Calculated properties

Task: estimate the r2SCAN+rVV10 result for a two-dimensional crystal of Nb2MnS6 (space group C2/m) (1L) (remark: not the ground state).
Answer: net spin moment 0.32 μB/atom

Task: estimate the DFT-LDA result for InHgTlCl6 (space group P312) (remark: doubtful: it includes the strain energy of another functional's geometry).
Answer: formation energy -1.07 eV atom⁻¹